{"formula": "Ni6AuAg3In2", "sg": "P3m1", "case": "neutral Au interstitial, 36-atom cell", "xc": "r2SCAN", "largest displacement of a host atom [Å]": 0.620}
{"formula": "Ga4AlSb3Se3", "sg": "Pmm2, No. 25", "xc": "PET-OMat-S (machine-learned potential)", "ΔHf [eV atom⁻¹]": -0.31}
{"formula": "cubic ZrCaF6", "xc": "LDA", "remark": "doubtful: it includes the strain energy of another functional's geometry", "ΔHf [eV atom⁻¹]": -3.99}
{"formula": "Cd3STe2", "sg": "Imm2, No. 44", "case": "(100) facet, 11.1 Å thick layer", "xc": "r2SCAN", "conduction band minimum below the vacuum level [eV]": 3.93}
{"formula": "scheelite-type WBaO4", "case": "gadolinium-on-tungsten substitution (Gd(W)), 1/4 substitution", "xc": "HSE06", "calculated largest gap near EF [eV]": 2.441, "calculated occupied-unoccupied gap [eV]": 1.264, "total spin magnetic moment of the cell [μB]": 4, "maximum site-projected spin moment [μB]": 6.791}
{"formula": "A-La2O3", "case": "neutral lithium interstitial defect (Li(i)), 30-atom host supercell", "measured": "undoped La2O3 (P-3m1): band gap = 5.5 eV", "xc": "RS-DDH", "calculated largest gap near EF [eV]": 3.999, "calculated occupied-unoccupied gap [eV]": 0.000, "total spin magnetic moment of the cell [μB]": 1, "maximum site-projected spin moment [μB]": 0.057}
{"formula": "tetragonal perovskite NbKO3", "case": "cesium-on-potassium substitution (Cs(K)), 1/8 substitution", "xc": "r2SCAN", "calculated largest gap near EF [eV]": 1.990, "calculated occupied-unoccupied gap [eV]": 1.990}
{"formula": "InSnS2Br", "sg": "P2_1/m, No. 11", "case": "two-dimensional structure, layer count 2", "xc": "LDA", "conduction band minimum below the vacuum level [eV]": 5.01}
{"formula": "CuIr", "case": "(110)-oriented film, ~8 Å slab cut parallel to {110} of the tetragonal parent structure, with Ag occupying the outermost Cu sites", "xc": "r2SCAN", "calculated band gap [eV]": 0.00}
{"formula": "Ge6AsNO8F6", "sg": "R3, No. 146", "xc": "HSEsol", "strong optical absorption onset E_onset at 10 μm⁻¹ [eV]": 3.602, "optical reflectivity at a wavelength of 589 nm [%]": 10.19, "real part of the complex refractive index at 589 nm": 1.938, "extinction coefficient at 589 nm": 0.000, "real part of the complex refractive index at 193 nm": 2.415, "extinction coefficient at 193 nm": 1.262}
{"formula": "Zr3O", "sg": "P6322", "case": "Zn substituting for Zr, 1 in 18", "xc": "TM", "remark": "doubtful: it includes the strain energy of another functional's geometry", "ΔE_sub [eV]": 1.15}
{"formula": "ZnNi6Ge", "sg": "P4/mmm, No. 123", "xc": "MACE-MPA-0 (machine-learned potential)", "formation energy referenced to the Pm-3m phases of Ni3Ge and Ni3Zn [meV atom⁻¹]": -12.47}